Formula & Symmetry & Case & Functional & Remark & Result \\
\hline
Ru2ZrSiGe & #107 & - & r2SCAN & - & average volume per atom 16 Å^3/atom \\
Al5GaN3P3 & #156 & - & PBEsol & - & calculated HOMO-LUMO gap 0.000 eV \\
(110) HfTe4 surface & #124 & d_slab = 18.4 Å & PBEsol & - & γ_surf 0.2 J m⁻² \\
Ti6C3N2 & #12 & - & HSE06 & doubtful: it includes the strain energy of another functional's geometry & formation energy -1.4 eV per atom \\
(001) SnGe2 surface & #74 & 12.0 Å film with H-terminated surfaces & r2SCAN & - & CBM depth below vacuum 4.0 eV \\
WNb5CN5 & #8 & neutral V_N (site 2 of 5), 36-atom cell, μi = μi(pure element) & r2SCAN+D3(BJ) & - & formation enthalpy 3.4 eV \\
VNbO4 & Pmma & - & LDA & doubtful: it includes the strain energy of another functional's geometry & formation energy -2.7 eV per atom \\
CuSiAsS & #160 & - & PET-OMAD-S (machine-learned potential) & - & average volume per atom 19 Å^3/atom \\
RuV2Ti & #216 & - & r2SCAN & - & average volume per atom 14 Å^3/atom \\
Pd5TiSi & #123 & neutral Pd_Si, 28-atom cell, μi = μi(pure element) & PBEsol & - & formation enthalpy 3.4 eV \\
(11-20) Al2Cu3NiHf2 surface & #156 & d_slab = 8.3 Å & vdW-DF & - & density of states within about 0.2 eV of the Fermi energy 0.750 states/eV per atom \\
Zr4CN3 & #123 & Ge_C, substitution level 1/4 & r2SCAN & - & density of states within about 0.4 eV of the Fermi energy 0.301 states/eV per atom \\